Task: estimate the DFT (PBE) result for monoclinic TiSiO4 (P21).
Answer: calculated band gap 4.1 eV

When CdTe (F-43m) is measured, the band gap is 1.49 eV (zincblende, 298 K, direct).
Q: What does DFT (PBE) give for zinc-blende CdTe (F-43m)?
A: The calculated band gap is 0.6 eV.

Task: estimate the hybrid DFT (HSE06) result for rhombohedral ordered CoSi0.25Ge0.75 (R3) (-1% in-plane biaxial strain, (0001)-oriented (pseudocubic {111})).
Answer: calculated gap between filled and empty levels 0.079 eV

Q: What does DFT (LDA) give for an orthorhombic ordered Zr0.5Ti0.5Si2(010) slab (Amm2) (3.6 Å thick)?
A: The density of states within about 0.2 eV of the Fermi level is 1.013 states/eV per atom.